Computed values

Q: What does r²SCAN give for pyrochlore indium germanate (-1% isotropic strain within the (110) plane)?
A: The electron band mass is 0.23 m_0.